| formula | symmetry | system | functional | remark | result |
|---|---|---|---|---|---|
| FInO3Se | P-1, no. 2 | - | AM05 | - | computed band gap 3.13 eV |
| KBa2O6I | R-3 | +1.6% uniaxial strain along [11-20], other dimensions held | vdW-DF-cx | - | computed smallest direct gap 3.230 eV |
| BGaN2 | P3m1, no. 156 | - | MACE-MPA-0 (machine-learned potential) | - | shear modulus (Hill average) 79.24 GPa; Young's modulus (Hill average) 209.6 GPa; elastic constant C11 290.3 GPa; elastic constant C12 169.4 GPa; elastic constant C13 95.21 GPa; elastic constant C33 482.3 GPa |
| B19 IrW | - | +2.4% uniaxial deformation along [001] | optB88-vdW | - | density of states within about 0.2 eV of the Fermi level 0.682 states/eV per atom |
| Ga3Y | Pm-3m, no. 221 | -2% (001) biaxial strain | GGA-PBEsol | - | lowest optical phonon at the zone centre (negative if imaginary) 86.92 cm⁻¹ |
| Al4NiPt2 | R-3m, no. 166 | - | PET-OMat-S (machine-learned potential) | - | elastic constant C44 61.44 GPa; Poisson's ratio (Hill average) 0.299; longitudinal speed of sound in a polycrystal 5.199 km/s; transverse speed of sound in a polycrystal 2.786 km/s; elastic Debye temperature 375.3 K |
| GeSiV2Zr2 | I4mm, no. 107 | - | PET-OMat-S (machine-learned potential) | - | volume 16.7 Å³/atom |
| BIr6Y2 | Fm-3m, no. 225 | - | GGA-PBEsol | - | volume 15.0 Å³/atom |
| MoSSe3Sn | Cm, no. 8 | - | rev-vdW-DF2 | - | formation energy -0.38 eV/atom |
| Cl6CrInSn | P3, no. 143 | sheared by +4.5% between the [1-100] and [11-20] axes | rVV10 | doubtful | hole mass (harmonic mean over directions) 2.034 m_e |
| CoSi2Ta5 | P-4m2, no. 115 | - | PET-OMat-S (machine-learned potential) | without LO-TO splitting | highest zone-center phonon 302 cm-1 |
| β-beryllium oxide | - | - | LDA | - | electron effective mass 0.61 m_e |
| CdMgSTe | R3m, no. 160 | - | r²SCAN | - | bulk modulus 47 GPa |
| Br4Cl2RuTl2 | C2/m, no. 12 | -2.25% biaxial strain parallel to (010), zero out-of-plane strain | PBEsol+DMFT | - | computed band gap 0.00 eV |
| Au2CuNiSn2 | Immm, no. 71 | - | r²SCAN | - | volume 17.6 Å³/atom |
| C6H12N2PdS4 | P-1 | at 6 GPa | r2SCAN+D3(BJ) | doubtful | electron effective mass 2.11 m_e |